Calculated properties

Compound  Space group  Case  Theory  Remark  Result
gaseous AuCl3  -  name: gold trichloride  binary-encounter-Bethe (BEB) theory on Hartree-Fock orbitals with an ωB97M-V threshold  not checked against measurements  electron-impact total ionization cross section (TICS) at 12 eV 0.101 Å²; electron-impact total ionization cross section (TICS) at 15 eV 1.38 Å²
TaC  Fm-3m  He migration by the interstitial mechanism  PBEsol on rescaled r2SCAN geometries  not checked against measurements; the barrier differs much at the rougher settings that chose the path  migration energy for three-dimensional diffusion excluding zero-point energy 0.69 eV; ZPE-corrected 3D migration barrier (ZPE from r2SCAN) 0.66 eV
gaseous 4-MeC6H4NH2  -  name: 4-methylaniline  G0W0@ωB97X-D3(BJ)//ωB97X-D3(BJ)  -  electron binding energy of occupied level 1, numbered downward from the highest with degenerate levels taken together 7.7 eV; electron binding energy of occupied level 2, numbered downward from the highest with degenerate levels taken together 9.0 eV; electron binding energy of occupied level 3, numbered downward from the highest with degenerate levels taken together 10.8 eV; electron binding energy of occupied level 4, numbered downward from the highest with degenerate levels taken together 11.9 eV; electron binding energy of occupied level 5, numbered downward from the highest with degenerate levels taken together 12.2 eV; electron binding energy of occupied level 6, numbered downward from the highest with degenerate levels taken together 13.0 eV
amorphous Ga-Zn mixed oxide with a molar Ga-to-Zn ratio of 1:2  -  Ga atom (bonded to 4 O at 1.81 to 1.88 Å) (the lower in coupling of 2 such), defect-free, quenched sample 3  HSE06 on r2SCAN geometries  such values missed their lab check; a learned potential made the glass  gallium-71 quadrupolar coupling C_Q -12.0 MHz
amorphous InGaZnO_x (In/Ga/Zn molar ratio 1/2/1)  -  O atom (bonded to 2 In and 1 Ga; 2.31 Å from the defect) at an O vacancy with one H 3.5 Å away (charge -1; as H on metal; the missing O was bonded to 1 In and 2 Ga; the metals nearest to the vacant site are In at 1.5 Å, Ga at 1.7 Å, In at 2.6 Å, Ga at 2.9 Å and Ga at 3.2 Å)  HSE06 on r2SCAN geometries  such values missed their lab check; a learned potential made the glass; metals trap two of the electrons, and in HSE06 such forms are almost never as stable as charge +1  ¹⁷O QCC (C_Q) 3.48 MHz
amorphous In-Zn oxide (In:Zn = 1:5)  -  O atom (of a hydroxyl; neighbours Zn at 2.01 Å (which has 4 O), Zn at 2.14 Å (4 O), In at 2.49 Å (6 O); H at 0.976 Å; 0.98 Å from the defect) at interstitial H (charge +1; as a hydroxyl; nearest metals Zn at 2.4 Å, Zn at 2.4 Å, Zn at 2.6 Å, Zn at 2.6 Å and In at 2.7 Å), 1 eV broadening, energy scale calibrated to ZnO's measured peak  r2SCAN with half a core hole  not checked against measurements; a learned potential made the glass  peak absorption cross section at the oxygen K edge (1st peak out of 2) 1.61 Mb; cross section at the 2nd of 2 maxima in the O K-edge NEXAFS 0.52 Mb
an As dangling bond (backed by one As, one Ga and one In) near the interface of Al2O3 on As-terminated In0.5Ga0.5As(001)  -  1.3 Å into the In0.5Ga0.5As from interface 1, the upper As-terminated (001) face of In0.5Ga0.5As against Al2O3, total charge 0, reaction: among the atoms of As• + HCl, a step that breaks Al-O and Cl-H and forms As-H, Al-Cl, O-Al, O-Al, Al-O and Al-Cl  r²SCAN  one path at one site in one model; a more direct path may be much lower; may include a change elsewhere in the stack; the start is hardly a minimum; only H's modes are counted; not checked against measurements  ΔE_ZPE‡ (forward, H) -0.079 eV; ZPE correction to the forward barrier (D) -0.056 eV; ZPE correction to the reverse activation energy (H) -0.108 eV; ΔZPE of the reverse barrier with deuterium -0.077 eV; zero-point energy correction to the reaction energy, with hydrogen 0.029 eV; reaction ZPE change, products minus reactants, with D 0.020 eV
alpha-aluminium oxide  R-3c  Au_Al center, charge +1, spin 1/2, about C1 symmetry, nucleus: O with 3 Al at 1.91 to 2.08 Å and 1 Au at 2.01 Å, 2.01 Å from the atom with the most spin  HSE06  -  N_p↑ − N_p↓ in the atom's PAW sphere 0.031 electrons
TiB2  P6/mmm  K on Ti's site, rich limits set by the pure elements or spontaneous vacancies, ignoring other compounds  RPBE on r2SCAN geometries  not checked against measurements; may not be converged with the cell's size  dissolution energy of K from bulk K (Ti-rich) 9.47 eV; dissolution energy of K from bulk K (B-rich) 6.37 eV
amorphous In-Ga mixed oxide with a molar In-to-Ga ratio of 1:5  -  Ga atom (bonded to 4 O; 3.82 Å from the defect) at an O vacancy holding one H (charge -1; as H on metal; the missing O was bonded to 1 In and 2 Ga; nearest metals Ga at 1.3 Å, Ga at 2.0 Å, In at 2.2 Å, Ga at 3.5 Å and Ga at 3.6 Å)  LAK on r2SCAN geometries  such values missed their lab check; a learned potential made the glass; metals trap two of the electrons, and in HSE06 such forms are almost never as stable as charge +1  gallium-71 quadrupolar coupling C_Q 15.6 MHz
MeOH adsorbed on bare WC(0001), ending in W  -  coverage 1.14 per nm², intact  vdW-DF2  the same calculation in r2SCAN+rVV10 missed its lab check  energy of adsorption, negative when adsorption is favorable -0.71 eV
amorphous Ga-Zn oxide (Ga:Zn = 2:1)  -  O atom (bonded to 2 Ga and 2 Zn; 2.92 Å from the defect) at an O vacancy holding one H (charge -1; as H on metal; the missing O was bonded to 3 Ga; nearest metals Ga at 1.7 Å, Ga at 1.8 Å, Ga at 2.2 Å, Zn at 2.9 Å and Ga at 3.1 Å)  r²SCAN  not checked against measurements; a learned potential made the glass; metals trap two of the electrons; without the cell's charged background, about 0.2 eV higher per unit of positive charge; with the core hole its sign may differ  ΔE_B(O 1s, initial state) with respect to the pristine-film O average -0.09 eV; initial-state chemical shift of the O 1s XPS binding energy from the same atom's defect-free value 0.00 eV
alpha-germanium  -  (C_Ge + P_Ge) complex, at the measured lattice, charge -1, C3v symmetry, local vibrational mode: the highest of 2, 2-fold degenerate  r²SCAN  -  ¹²C→¹³C isotope shift of the harmonic frequency for the defect's C atom -24.8 cm^-1
cubic Y2O3  Ia-3  Ti on Y's site, on the Y site with 6 O neighbours at a mean 2.28 Å, net spin 1 μB at charge 0 and 2 μB at charge -1  r²SCAN  this method missed its lab check  E(0/1-) - E_VBM 4.54 eV; E_CBM - E(0/1-) 0.13 eV
m-hafnium dioxide  -  (Mg_Hf + Va_O) complex, on the O site with 4 Hf neighbours at a mean 2.20 Å, net spin 1 μB at charge -1 and 0 μB at charge -2, in a metastable form at charge -1  HISS  the host also self-traps holes; such values missed their lab check  0 K emission peak width (FWHM) for capture of a VBM hole by the -2 charge state 0.50 eV
OH⁻-mediated Si–N bond breaking in the Si(OH)3-NHSi(NH2)3 cluster model of silicon nitride in water  -  3 further explicit waters, etchant at 1 mol/L, associative path  r2SCAN-D4/SMD//B3LYP-D4  this method missed its lab check  reactant-complex free energy at 25 °C, referenced to the free reactants -2.5 kJ mol⁻¹; ΔG of TS1 for Si-O bond formation at 25 °C with respect to the separate reactants 39.8 kJ mol⁻¹; relative Gibbs energy of intermediate 1 (adduct, 25 °C, separated reactants = 0) 22.7 kJ mol⁻¹; free energy of the hydrogen-transfer transition state TS2 with respect to the isolated reactants at 25 °C 46.1 kJ mol⁻¹; ΔG(IM2) relative to isolated reactants (adduct, T = 25 °C) 29.1 kJ mol⁻¹; ΔG‡ for Si-N cleavage with H transfer via TS3 measured from the separated reactants at 25 °C 31.0 kJ mol⁻¹
gaseous Pt(CO)3(PMe3)  -  name: tricarbonyl(trimethylphosphine)platinum  binary-encounter-Bethe (BEB) theory on G0W0 levels//ωB97X-D3(BJ)  not checked against measurements  rate coefficient for ionization by electron impact (Maxwell–Boltzmann distribution, k_BT_e = 2 eV) 1.2e-15 m³/s; rate coefficient for ionization by electron impact (Maxwell–Boltzmann distribution, k_BT_e = 3 eV) 7.6e-15 m³/s; rate coefficient for ionization by electron impact (Maxwell–Boltzmann distribution, k_BT_e = 5 eV) 4.2e-14 m³/s; rate coefficient for ionization by electron impact (Maxwell–Boltzmann distribution, k_BT_e = 10 eV) 2.1e-13 m³/s
B4 zinc(II) oxide  -  (Al_Zn + Cu_Zn) complex, charge +1, spin 1/2, about Cs symmetry, nucleus: Al with 4 O at 1.77 to 1.79 Å, part of the defect, 3.28 Å from the atom with the most spin  DD-PBE0 on HSE06 geometries  the isotropic part lacks core polarization  isotropic hyperfine parameter a for ²⁷Al -0.23 MHz; ²⁷Al anisotropic hyperfine constant b (A∥ = a + 2b) 0.55 MHz
monoclinic ZrO2  P21/c  Ca on Zr's site next to Ti on Zr's site, charge -1, spin 1/2, about C1 symmetry, nucleus: Ca with 7 O at 2.20 to 2.56 Å, part of the defect, 4.54 Å from the atom with the most spin  HSE06  this charge is never the stable one; the isotropic part lacks core polarization  ⁴³Ca Fermi contact coupling -3.23 MHz; anisotropic ⁴³Ca hyperfine constant b (A∥ = a + 2b) -0.76 MHz
oxidative addition Rh(CH2CHCH2)(CO)2(g) + CH4(g) → RhH(CH2CHCH2)(CH3)(CO)2(g)  -  -  PBE0-D3(BJ)//ωB97X-D3(BJ)  the same calculation in ωB97M-V missed its lab check on transition metals' reaction enthalpies; a species has a lower, rearranged form  enthalpy of reaction at 298 K 116.8 kJ mol⁻¹
extra O atom at an interstitial site near the amorphous HfO2/amorphous InGaZnO4 interface  -  0.7 Å into the amorphous InGaZnO4 from interface 2, bonded to 1 Hf + 1 In + 1 O at charge +1, bonded to 2 Hf + 1 In at charge -2  HISS  one site in one model; one charge is only metastable; the glass itself may hold the carrier; the same calculation in HSE06 missed its lab check  ε(0/-1) − E_VBM, a-InGaZnO4 3.61 eV
amorphous InGaZnO_x (In/Ga/Zn molar ratio 2/3/1)  -  O atom (bonded to 2 In and 2 Zn at 1.94 to 2.35 Å), defect-free, quenched sample 4  HSE06 on r2SCAN geometries  such values missed their lab check; a learned potential made the glass  ¹⁷O QCC (C_Q) -3.35 MHz
Pt  Fm-3m  Al on Pt's site next to a vacancy of Pt, in the lowest form on its migration path  PBEsol  this method missed its lab check  lowest principal elastic dipole moment (positive sign: defect expands the lattice) -15.3 eV; second-largest principal component of the elastic dipole tensor (positive if the defect expands the lattice) -14.9 eV; largest eigenvalue of the defect force-dipole tensor (positive when the defect expands the lattice) -14.9 eV
α-quartz SiO2(0001) with a geminal silanol density of 9.7 nm⁻²  -  one impact of a neutral 25 eV Ar atom, incident along the normal, aimed at a point 0.1 Å from the highest Si atom, on a line that passes 1.36 Å from O at the top and 1.42 Å from O 0.2 Å below the top, slab at 0 K, at the moment of the greatest force on the projectile  r²SCAN  not checked against measurements; one trajectory, not a mean  E_pot − E_pot(slab at rest, projectile at ∞) 10.89 eV
SiH3N(CH3)2(ads) → SiH2N(CH3)2(ads) + H(ads) on Mo3Si(110) (Si termination, Mo precoverage 17.7 nm⁻²)  -  1.35 nm² cell  optB88-vdW//rev-vdW-DF2  the same calculation in rev-vdW-DF2 missed its lab check on clean surfaces' barriers; the saddle is mainly another motion than the bond's breaking  saddle-point energy with respect to the gaseous reactant -2.98 eV; ΔE_a,app (covered − clean), with gas-phase reference states -1.01 eV
niobium monoarsenide  I4_1md  freestanding 1.73 nm (100) film, 10 atomic layers, 300 K, current along [010], by projection on atomic spheres  r²SCAN  magnetic here, unlike the bulk, perhaps spuriously; functionals differ widely on its moments  fraction of the ballistic conductance carried by layer 1 from the top (Nb/As) 19.3 %; fraction of the ballistic conductance carried by layer 2 from the top (Nb/As) 10.2 %; fraction of the ballistic conductance carried by layer 3 from the top (Nb/As) 8.9 %; fraction of the ballistic conductance carried by layer 4 from the top (Nb/As) 5.6 %; fraction of the ballistic conductance carried by layer 5 from the top (Nb/As) 6.0 %; fraction of the ballistic conductance carried by layer 6 from the top (Nb/As) 6.0 %
CoCl2(g) + CH3CH(CH3)OH(g) → Co(CH3CH(CH3)O)Cl(g) + HCl(g)  -  -  ωB97X-D3(BJ)  -  d(Co–O) of the new bond in the first product 1.73 angstrom; Mayer bond order between the newly bonded Co and O atoms in the first product 1.05; Hirshfeld charge of Co in the first product 0.44 e; new H–Cl bond length in the second product 1.28 angstrom; Mayer bond order of the new H-Cl bond in the second product 0.99
one N atom on free-standing h-BN monolayer with a V_2 divacancy  -  where it lands  HSE06-D3(BJ) on r2SCAN+rVV10 geometries  bonds of the sheet break open  net spin moment 1 μB; μ_anti,max (PAW sphere) 0.57 μB; maximum local moment magnitude, PAW-sphere integrated 0.62 μB; theoretical Γ-point energy gap E_g in a supercell with 70 sheet atoms 2.15 eV
hexagonal lanthanum(III) oxide  P-3m1  (N_O + N_O) complex, charge +2, spin 1, on the O site with 6 La at a mean 2.73 Å and the O site with 4 La at a mean 2.39 Å, about Cs symmetry, nucleus: La with 6 O at 2.32 to 2.83 Å and 2 N at 2.61 to 2.93 Å, 2.93 Å from the atom with the most spin  PBEsol on HSE06 geometries  -  spin-up minus spin-down electron count in the atom's Voronoi cell 0.045 electrons
bixbyite (Ia-3) In2O3 with a hydroxylated (111) face carrying bridging OH at an areal density of 3.4 nm⁻²  -  surface In atom (bonded to 5 O; 1.5 Å below the adsorbate-free surface's top heavy atom) beside the adsorbed product of the step O-H* + AlCl3 → O-AlCl2* + HCl, coverage 0.56 per nm²  r2SCAN on r2SCAN+rVV10 geometries  the product may have lower forms  initial-state Bader charge of In (no core hole) 1.88 e; Bader charge of In with the core hole (hole charge included) 2.28 e
gaseous Mg(NH2)(NHtBu)⁺  -  doublet, cation of: amido(tert-butylamido)magnesium  ωB97X-D3(BJ)  -  Hirshfeld charge on Mg 0.76 e; total Hirshfeld charge of the coordinated NH2 group -0.29 e; Hirshfeld charge of the NHtBu ligand 0.53 e; Hirshfeld ρ_s(Mg) 0.03; Hirshfeld spin population ρ_s(amido) 0.01; Hirshfeld spin population of the NHtBu ligand 0.96
gas-phase oxygen transfer Ru(cymene) + N2O → RuO(cymene) + N2  -  cymene: p-cymene  ωB97X-D3(BJ) (ωB97X-V for some structures)  -  relative entropy of the step-2-of-2 transition state with respect to the separated reactants at 298 K and 1 bar, triplet pathway -155.2 J/(mol K); ZPE(TS) − ZPE(reactants), triplet path, step 2 of 2, reactants at infinite separation -2.8 kJ mol⁻¹